Simulation summary

1. amorphous InGaZnO$_4$ quenched at 270 K/ps, O atom (neighbours In at 2.05 Å (which has 5 O), Zn at 2.09 Å (5 O), In at 2.11 Å (5 O), In at 2.45 Å (6 O)), defect-free, melt-quenched sample 6, broadened by 1 eV, energy scale aligned to the experimental peak of ZnO: r2SCAN with half a core hole (remark: such values missed their lab check; a learned potential made the glass) onset of the O K-edge absorption (where the cross-section reaches 0.25 Mb) 531.45 eV, centroid of the O K-edge absorption (over 528 to 548 eV) 538.45 eV, peak energy of the O K-edge absorption (1st of 3 peaks) 532.7 eV, peak energy of the O K-edge absorption (2nd of 3 peaks) 535.6 eV, peak energy of the O K-edge absorption (3rd of 3 peaks) 539.8 eV
2. indium gallium oxide (amorphous, 1 In per 5 Ga), O atom (neighbours Ga at 1.81 Å (which has 5 O), Ga at 1.84 Å (4 O), Ga at 2.31 Å (6 O)), defect-free, melt-quenched sample 2, broadened by 1 eV, energy scale aligned to the experimental peak of ZnO: r2SCAN with a full core hole (remark: such values missed their lab check; a learned potential made the glass) onset of the O K-edge absorption (where the cross-section reaches 0.25 Mb) 531.83 eV, centroid of the O K-edge absorption (over 528 to 548 eV) 538.65 eV, peak energy of the O K-edge absorption (1st of 2 peaks) 536.1 eV, peak energy of the O K-edge absorption (2nd of 2 peaks) 537.6 eV
3. indium zinc oxide (amorphous, 5 In per 1 Zn), O atom (neighbours Zn at 2.01 Å (which has 3 O), In at 2.05 Å (6 O), Zn at 2.09 Å (4 O), In at 2.18 Å (6 O); 2.76 Å from the defect) at an O vacancy (charge 0; the missing O was bonded to 1 In and 2 Zn; nearest metals Zn at 1.6 Å, Zn at 1.6 Å, In at 1.8 Å, In at 3.1 Å and In at 3.6 Å), broadened by 1 eV, energy scale aligned to the experimental peak of ZnO: r2SCAN with half a core hole (remark: such values missed their lab check; a learned potential made the glass) onset of the O K-edge absorption (where the cross-section reaches 0.25 Mb) 531.55 eV, centroid of the O K-edge absorption (over 528 to 548 eV) 538.59 eV, peak energy of the O K-edge absorption (1st of 3 peaks) 533.4 eV, peak energy of the O K-edge absorption (2nd of 3 peaks) 538.0 eV, peak energy of the O K-edge absorption (3rd of 3 peaks) 540.9 eV
4. gallium zinc oxide (amorphous, 2 Ga per 1 Zn), O atom (neighbours Ga at 1.87 Å (which has 4 O), Ga at 1.94 Å (4 O), Zn at 2.06 Å (3 O), Zn at 2.07 Å (5 O); 3.0 Å from the defect) at an O vacancy (charge 0; the missing O was bonded to 2 Ga and 1 Zn; nearest metals Zn at 1.3 Å, Ga at 1.6 Å, Ga at 2.8 Å, Ga at 3.2 Å and Ga at 3.5 Å), broadened by 1 eV, energy scale aligned to the experimental peak of ZnO: r2SCAN with a full core hole (remark: such values missed their lab check; a learned potential made the glass; includes a lasting rearrangement of the glass) onset of the O K-edge absorption (where the cross-section reaches 0.25 Mb) 532.83 eV, centroid of the O K-edge absorption (over 528 to 548 eV) 538.92 eV, peak energy of the O K-edge absorption (1st of 3 peaks) 535.3 eV, peak energy of the O K-edge absorption (2nd of 3 peaks) 538.0 eV, peak energy of the O K-edge absorption (3rd of 3 peaks) 541.2 eV